| Formula | Space group | Method | Volume [Å³ per atom] |
|---|---|---|---|
| Bi$_{6}$CoO$_{12}$ | P$\bar{1}$ | r²SCAN | 14.9 |